DFT results

According to PBEsol, randomly placed Al atoms on Mo sites in molybdenum in Im-3m (3.0 for every 100 atomic sites of the perfect crystal) has a root-mean-square displacement of atoms from their ideal lattice positions of 0.02 angstrom and a largest principal strain against the perfect crystal at equal volume (in any cell, uncertain by up to 2 points) of 0.1 %. According to RPBE on rescaled r2SCAN geometries, a free-standing 1.05 nm thick (110) film of RhAl in Pm-3m (5 atomic layers, with 8 O atoms/nm² adsorbed in an ordered layer on the top face, 300 K, current along [001]) (remark: not checked against measurements) has a Sharvin conductance per unit width of 8.27 G₀/nm, a ballistic conductance per unit area of 0.601 ×10¹⁵ S/m², a bulk-normalized ballistic conductance per area of 1.25, a σ/σ_bulk in the constant relaxation time approximation with τ = τ_bulk of 0.860 and a ballistic conductance ratio G/G_clean (same crystallographic direction) of 0.918.